Calculated properties

compound & system & functional & remark & core-level C 1s binding-energy shift (relative to C bonded to 2 O and C in gaseous tBuCOOH) [eV] \\
\hline
low-cristobalite SiO$_2$ (101) facet terminated by single silanols at 4.9/nm² & C atom (in a molecule with no bond to the surface; bonded to 2 O and C) of intact adsorbed tBuCOOH, at a coverage of 0.61/nm² & HSE06 ΔSCF on r2SCAN+rVV10 geometries & not checked against measurements & 0.16 \\